Crystal	Symmetry	Case	Functional	Result
Sn$_{2}$SSe$_{2}$Te	#156	at p = 2 GPa	DFT-LDA	N(E) within ~0.2 eV of E$_{F}$ 0.485 states/eV per atom
PdNiGeSi	#25	at p = 3 GPa	optB86b-vdW	N(E) within ~0.2 eV of E$_{F}$ 0.302 states/eV per atom; avg. Fermi velocity v$_{F}$ 6.234 10⁵ m/s
fluorite-type Al$_{2}$Cu	-	(001)-plane biaxial strain: -3%, cell clamped out of plane	r2SCAN meta-GGA	N(E) within ~0.2 eV of E$_{F}$ 0.262 states/eV per atom; avg. Fermi velocity v$_{F}$ 11.72 10⁵ m/s; energy difference ΔE with respect to the unstrained lattice 23.59 meV per atom; ⟨σ$_{∥}$⟩ (tension positive) -8.636 GPa
PbSi$_{3}$C$_{2}$Ge$_{2}$	#8	-	GFN1-xTB (tight binding)	N(E) within ~0.2 eV of E$_{F}$ 0.164 states/eV per atom
Sr$_{2}$TiRuO$_{6}$	#87	-	r2SCAN meta-GGA	N(E) within ~0.2 eV of E$_{F}$ 0.217 states/eV per atom; electron spin polarization in an energy window around E$_{F}$ -100 %; largest local magnetic moment (spin contribution) 1.468 μ_B
TiPS4	-	sheet, on the lattice of CrPS4	DFT (PBEsol)	N(E) within ~0.2 eV of E$_{F}$ 0.358 states/eV per atom; electron spin polarization in an energy window around E$_{F}$ -1.95 %; largest local magnetic moment (spin contribution) 0.369 μ_B
VNb$_{2}$TaC$_{4}$	#160	ε_[0001] = +0.5%, uniaxial	optB88-vdW	N(E) within ~0.2 eV of E$_{F}$ 0.407 states/eV per atom
PdNb$_{2}$S$_{4}$Se$_{2}$	-	isolated sheet	DFT (PBEsol)	N(E) within ~0.2 eV of E$_{F}$ 0.179 states/eV per atom
CoPt$_{2}$NiGe$_{4}$	#6	-	DFT-LDA	N(E) within ~0.2 eV of E$_{F}$ 0.385 states/eV per atom
CoCu$_{2}$	#164	-	DFT (PBEsol)	N(E) within ~0.2 eV of E$_{F}$ 0.784 states/eV per atom; avg. Fermi velocity v$_{F}$ 3.870 10⁵ m/s; electron spin polarization in an energy window around E$_{F}$ -54.38 %; largest local magnetic moment (spin contribution) 1.462 μ_B; isotropically averaged Drude plasma energy 6.580 eV; basal-plane Drude plasma energy ħω_p 6.671 eV
Ni$_{2}$In$_{3}$	#164	biaxially strained by +0.5% in the (11$\bar{2}$0) plane	optB86b-vdW	N(E) within ~0.2 eV of E$_{F}$ 0.331 states/eV per atom